First-principles data

Hf3CN2 in P2_1/m, under biaxial strain of +2% in the (001) plane, other dimensions fixed; r²SCAN; average nearest-neighbor distance ⟨d_NN⟩: 2.278 Å; shortest C–X distance (X in the first shell): 2.259 Å; maximum distance from C to its first-shell neighbors: 2.303 Å
BiAlO3 in R3m, +1.5% biaxial strain in the (0001) plane; LDA (VWN); CBM effective mass: 0.31 m0